Calculated properties

LAK on r2SCAN geometries predicts that an O atom (of a hydroxyl; neighbours Ga at 1.84 Å (which has 4 O), Zn at 2.00 Å (5 O); H at 1.001 Å; 1.0 Å from the defect) at interstitial H (charge -1; as a hydroxyl; nearest metals Ga at 2.2 Å, In at 2.5 Å, Zn at 2.6 Å, Ga at 2.7 Å and Ga at 2.8 Å) in a-InGaZnO$_4$ (cooling rate 3 K/ps) (remark: such values missed their lab check; a learned potential made the glass; it may ionize in a larger cell; metals trap two of the electrons, and in HSE06 such forms are almost never as stable as charge +1; includes a lasting rearrangement of the glass) has a C_Q(¹⁷O) of 5.73 MHz and an EFG asymmetry parameter η of 0.65.